We ran vdW-DF-cx+SOC on MnFe₇ in Fm3̄m (keeping the MnNi₇ lattice) (remark: doubtful) and found that its density of states within about 0.2 eV of the Fermi level is 1.191 states/eV per atom, its largest spin moment on one atom is 2.518 μB and its largest orbital moment on one atom, in size is 0.059 μB.
We ran HSE06 on BaMg₃La₂ in P4/mmm (-1.5% uniaxial deformation along [110]) and found that its density of states within about 0.2 eV of the Fermi level is 0.825 states/eV per atom, its energy relative to the unstrained cell is 1.285 meV/atom and its uniaxial stress, positive in tension is -0.686 GPa.
We ran LDA on Sr2IrRuFe2Sn4 in C222 and found that its density of states within about 0.2 eV of the Fermi level is 1.071 states/eV per atom, its spin polarisation near the Fermi level is -58.14 % and its largest spin moment on one atom is 1.728 μB.
When RhPt₂Sn in P4/mmm is calculated with r²SCAN+rVV10, the density of states within about 0.2 eV of the Fermi level is 0.608 states/eV per atom and the mean Fermi velocity is 3.123 10⁵ m/s.
We ran HSE06 on Sc₃Au₂Cu in P4/mmm and found that its density of states within about 0.2 eV of the Fermi level is 0.532 states/eV per atom.
When In₂SbTe in P4/mmm is calculated with LDA+SOC, the density of states within about 0.2 eV of the Fermi level is 0.389 states/eV per atom and the mean Fermi velocity is 8.674 10⁵ m/s.
We ran PBEsol on Co₂NiAl in P4/mmm (at 3 gigapascals) and found that its density of states within about 0.2 eV of the Fermi level is 1.221 states/eV per atom, its mean Fermi velocity is 1.860 10⁵ m/s, its spin polarisation near the Fermi level is -70.59 % and its largest spin moment on one atom is 1.303 μB.
We ran PBEsol on HfZr3Pd2 in P4mm and found that its density of states within about 0.2 eV of the Fermi level is 0.681 states/eV per atom, its shear modulus (Hill average) is 54.81 GPa, its Young's modulus (Hill average) is 145.3 GPa, its elastic constant C11 is 217.5 GPa, its elastic constant C12 is 99.36 GPa and its elastic constant C13 is 113.8 GPa.